| Crystal | Space group | Case | Theory | Remark | Result |
|---|---|---|---|---|---|
| 4H-silicon carbide | P6<sub>3</sub>mc | complex of Cl incorporated on the C sublattice and F in an interstitial position, 4H polytype, charge 0, on the C site with 4 Si at 1.88 to 1.90 Å, atom: Cl with 3 Si at 2.06 to 2.47 Å and 1 F at 2.19 Å, part of the defect | HSE06 ΔSCF on r²SCAN geometries | such values missed their lab check, which had only other elements | Cl 2p core-level shift with respect to Cl_C in the +3 charge state -2.20 eV |
| Mo<sub>5</sub>Si<sub>3</sub> (pentamolybdenum trisilicide) | I4/mcm | complex of one Si atom on an Mo site and one Mo vacancy | r2SCAN | not checked against measurements | binding energy E<sub>b</sub> (positive if bound) for Mo vacancy and Si on Mo's site -0.22 eV |
| reaction Ir(acac)3(g) + 3/2 Si2H6(g) → Ir(s) + 3 SiH3OC(CH3)(CHC(CH3)(O))(g) | - | acac: acetylacetonate | r²SCAN+rVV10//rev-vdW-DF2 | this method missed its lab check, putting depositions too far uphill | electronic energy of reaction -2.01 eV; reaction free energy at 200 °C with each gas at 1 bar -2.60 eV; reaction free energy at 300 °C with each gas at 1 bar -2.72 eV; reaction free energy at 400 °C with each gas at 1 bar -2.84 eV |
| isolated Al adatom on C2/m-phase CuAl(001) with Al/Cu termination | - | ideally cut slab, termination of lowest surface energy, bulk cell with β = 125° | RPBE + transition-state theory with r²SCAN vibrations | the same calculation in r2SCAN missed its lab check on pure metals' adatoms | decimal logarithm of the defect diffusivity in cm²/s for surface migration along [0-10] at 300 °C -6.2; common logarithm of the surface mass-transport product δD (cm³/s) for diffusion along [0-10] in stoichiometric material at 100 °C -19.7; common logarithm of the surface mass-transport product δD (cm³/s) for diffusion along [0-10] in stoichiometric material at 300 °C -16.3; common logarithm of the surface mass-transport product δD (cm³/s) for diffusion along [0-10] in stoichiometric material at 400 °C -15.4 |
| Ga<sub>2</sub>O<sub>3</sub> with an amorphous structure | - | Ga atom (bonded to 5 O at 1.81 to 2.30 Å) (the higher in coupling of 2 such), melt-quench model no. 1, without defects | r²SCAN with semicore states | such values missed their lab check; a learned potential made the glass | ⁷¹Ga quadrupolar coupling constant C_Q 18.9 MHz |
| bare Co(0001) | - | reaction MoO2Br2 → MoO2Br* + Br*, 0.84 nm² cell, gas at 10 Pa | transition-state theory on r²SCAN+rVV10 | this method missed its lab check on sticking probabilities; the adsorbed molecule has a nearly broken bond; the product can fall back, so it assumes a further step that takes 1 s | log10 of the net turnover frequency in s⁻¹ at 150 °C, neglecting competing reactions 2.8; log10 of the net turnover frequency in s⁻¹ at 250 °C, neglecting competing reactions 2.2; log10 of the net turnover frequency in s⁻¹ at 350 °C, neglecting competing reactions 1.8; log10 of the net turnover frequency in s⁻¹ at 450 °C, neglecting competing reactions 1.5 |
| near-interface C dangling bond (three C–Si back bonds) in model 2 of polar-face 4H-SiC/SiO<sub>2</sub> after H addition | - | 1.0 Å deep in 4H-SiC, interface 2, C-face (000-1) 4H-SiC/SiO<sub>2</sub> | r2SCAN | one site in one model; shallow levels aren't counted; a lower structure may be missing | stable charge state across the 4H-SiC band gap 0.00 e |
| Si-substituted ZrO<sub>2</sub> (monoclinic, P21/c) with a Si cation fraction of 6.25% | - | +2% biaxial strain relative to the polar phase's (001) plane, lowest-energy orientation for this phase, one Zr<sub>30</sub>Si<sub>2</sub>O<sub>64</sub> SQS cell | r²SCAN+rVV10 | - | calculated density 5.626 g/cm^3; effective phonon frequency of the polar modes 352 cm⁻¹ |